Simulation summary

When the reaction O-[C4H12NSi]* + HfCp2Cl2 → O-Hf(C5H5)2Cl* + [C4H12NSi]Cl (HfCp2Cl2 = dichlorobis(cyclopentadienyl)hafnium) at a full inhibitor layer of bis(dimethylamino)dimethylsilane (bound by SiMe2(NMe2)2 + H* → SiC4H12N* + C2H7N; 1.7 per nm²), less one molecule per cell, on amorphous HfO2 surface with an OH density of 6.7 nm⁻² (in-plane cell area 1.19 nm², pressure of the gas 10 Pa) is calculated with transition-state theory on rev-vdW-DF2//r2SCAN+rVV10 (remark: not checked against measurements; an unconfirmed saddle; one patch of a glass that a learned potential made; with estimated vibrations), the lg(r_net / s⁻¹) per site, competing pathways excluded, T = 150 °C is -17.5, the lg(r_net / s⁻¹) per site, competing pathways excluded, T = 250 °C is -14.2 and the lg(r_net / s⁻¹) per site, competing pathways excluded, T = 350 °C is -11.9.
We ran ωB97M-V//ωB97X-D3(BJ) on gaseous Nb(OEt) (name: ethoxoniobium) and found that its energy of the relaxed cation relative to the cation at the neutral geometry is -0.45 eV and its energy change of the anion on relaxation from the neutral geometry is -0.03 eV.
When the 4-cation-layer unsupported (101) slab of anatase TiO2 (space group I41/amd) (2×1 cell, with 2 × (O replaced by 2 F) on each face per 39 Å² cell) is calculated with PBEsol on r2SCAN+rVV10 geometries (remark: not checked against measurements; these methods wrongly put other TiO2 phases below rutile), the energy relative to the bulk rutile (P42/mnm) phase and free HF and H2O at 0 K is -220.8 meV per cation and the parent-crystal energy referenced to the bulk P42/mnm rutile phase is -63.4 meV per cation.
When the reaction Ir(C2H4)2(acac)* → Ir(CH3C(O)CC(CH3)O)(C2H4)2* + H* on Ir(111) (acac: acetylacetonate) is calculated with harmonic transition-state theory on RPBE//rev-vdW-DF2 (remark: it probably has a faster way to split; the reactant is unbound in this method, so this means little), the log10 k_fwd (s⁻¹) at 200 °C is 9.4, the log10 k_fwd (s⁻¹) at 300 °C is 10.3 and the log10 k_fwd (s⁻¹) at 400 °C is 10.9.
When the second transition state in the aqueous cleavage of the Ge-Ge bond of Ge(GeH3)F2-GeH3 (a cluster model of germanium) by water (3 further explicit waters, in pure water, direct path with no adduct; at this point: H transfer) is calculated with B3LYP-D4/C-PCM, the Ge–Ge(leaving group) distance is 4.325 Å and the absolute value of the imaginary frequency is 719 cm^-1.
We ran HSE06 on r2SCAN geometries on an O atom (neighbours In at 2.10 Å (which has 5 O), In at 2.12 Å (5 O), In at 2.24 Å (6 O), In at 2.49 Å (5 O); 2.94 Å from the defect) at an O vacancy (charge +1; the missing O was bonded to 3 In; nearest metals In at 2.1 Å, In at 2.4 Å, In at 3.2 Å, In at 3.3 Å and Ga at 3.5 Å) in non-crystalline In–Ga–Zn oxide with [In]:[Ga]:[Zn] = 3:2:1 (remark: a learned potential made the glass; it may ionize in a larger cell; this form is never the stable one in HSE06) and found that its s-orbital spin population in the atom's PAW sphere is 0.011 electrons and its p spin population ρp inside the atom's PAW sphere is 0.019 electrons.
When the reaction Ru(dmpd)2 → Ru(dmpd)* + dmpd* (with further changes of bonds; Ru(dmpd)2 = bis(2,4-dimethylpentadienyl)ruthenium) on bare TiSi2 (C54) (001) (simulation cell cross-section 1.57 nm²) is calculated with r2SCAN+rVV10 (remark: other bonds change too; the saddle may be that of another motion; the slab has a lower form), the Ru-C interatomic distance at the TS geometry (min. of 5 bonds broken in the reaction) is 3.30 Å, the longest ruthenium–carbon distance in the transition state among the 5 such bonds broken in the reaction is 4.86 Å and the lower bound on the imaginary frequency of the transition state is 45 cm^-1.
We ran rev-vdW-DF2 on a 4-layer stack of WSe2 in AbA BcB CaC BcB stacking (sites lettered from the bottom, anions in capitals) (remark: not checked against measurements) and found that its unit-cell parameter frozen at the single-layer value is 3.299 Å, its interlayer E_bind (per interface) is 22.45 meV/Å², its electrostatic potential step Δφ across the slab (vacuum above minus below) is -53.6 mV and its P_2D (out of plane, positive upward) is -0.475 pC/m.
We ran PBE0-D3(BJ)/SMD//B3LYP-D4 on the H2O2-induced oxidation in water of the Ge–Te linkage in a GeH2(OH)–TeGeH3 cluster representing GeTe (stepwise oxidation mechanism, 3 additional explicit waters, etchant concentration 1 mol/L) (remark: this method missed its lab check) and found that its relative Gibbs energy of the pre-reactive complex (25 °C, separated reactants as zero) is 14.7 kJ mol⁻¹, its Gibbs energy of the first transition state relative to the separated reactants (Te-O forms, O-O breaks and H transfer, 25 °C) is 92.8 kJ/mol, its Gibbs energy of the first intermediate relative to the separated reactants (with the bond whole after the oxidant has split, 25 °C) is -115.6 kJ/mol, its Gibbs energy of the second intermediate relative to the separated reactants (with the bond whole after the oxidant has split, 25 °C) is -147.4 kJ/mol, its relative Gibbs energy of transition state 3 (Te-O formation and 2 H transfers, separated reactants = 0, 25 °C) is -124.5 kJ mol⁻¹ and its Gibbs energy of the third intermediate relative to the separated reactants (with the bond whole after the oxidant has split, 25 °C) is -135.7 kJ/mol.
When the silicon-fluorine pair (Si_Hf–F_O) in monoclinic HZO (HfZrO4) (Pc, no. 7) (ordered alloy, ground-state structure in each charge state) is calculated with DFT-HSE06 (remark: not checked against measurements), the trace of the relaxation volume tensor for q = +1, EF at the VBM is 5.0 Å^3, the relaxation volume of the defect with charge +1, electron chemical potential at the CBM is 6.7 Å^3, the ∂E^f/∂ε_biax, (001) plane, tensile ε > 0, q = +1, EF = VBM is -96 meV/% and the dE^f/dε under [100] uniaxial tension, charge state +1, EF = EV is -81 meV/%.
When hexagonal LuOs2 (P6_3/mmc, no. 194) is calculated with r2SCAN + SOC + Boltzmann transport (remark: the same calculation in r2SCAN missed its lab check; the mean free path is too short for Boltzmann transport to be reliable), the electron mean free path λ along a at 295 K, from the ρλ product and the phonon-limited resistivity is 1.19 nm, the electron mean free path λ along c at 295 K, from the ρλ product and the phonon-limited resistivity is 1.10 nm, the current-weighted electron mean free path along the a axis at 295 K is 1.38 nm and the current-weighted electron MFP along c at 295 K is 1.20 nm.
When gas-phase negative ion formation via e⁻ + MnH2 → MnH + H⁻ is calculated with B2GP-PLYP-D3(BJ)//ωB97X-D3(BJ) (remark: not checked against measurements; a ground state's spin is unsure), the Eth (thermochemical, 0 K) is 2.41 eV.
We ran PBE0-D3(BJ)//ωB97X-D3(BJ) on the gas-phase electron-impact dissociative ionization e + RhH(OAc)2 → RhH(OAc)⁺ + OAc + 2e (remark: not checked against measurements) and found that its Eth (thermochemical, 0 K) is 11.82 eV.
We ran ωB97M-V//ωB97X-D3(BJ) on the gas-phase dissociative electron attachment e⁻ + CuCp(CNMe) → Cu(CNMe) + Cp⁻ (CNMe: methyl isocyanide) (remark: not checked against measurements) and found that its Eth (thermochemical, 0 K) is 1.95 eV.
When single Ir adatom on a free-standing pristine GaSe monolayer is calculated with r2SCAN+rVV10 (remark: this method missed its lab check; may not be converged), the relative energy of the permeation transition state (reference: isolated atom) is -1.60 eV and the relative energy of the pass-through transition state (zero: Ir atom in its bulk) is 5.99 eV.
We ran ωB97M-V/SMD//B3LYP-D4 with no outer waters on the aqueous conversion of [Ni(OH)2(H2O)4] (octahedral, triplet) to [Ni(OH)2(H2O)2] (square planar, triplet) (balanced by liquid water) (remark: not checked against measurements) and found that its standard Gibbs energy difference (products − reactants) at 25 °C is 10.7 kJ mol⁻¹.